crystal; case; method; remark; E_m into a neighbouring V_Ti [eV]
Sb substituted at the Ti position in non-crystalline Ti42Si8N50; avg. over sites; RPBE on r²SCAN geometries; "not checked against measurements; a learned potential made the glass; some hops end in hardly any well; sites were chosen for an easy hop of the host's atom"; 0.55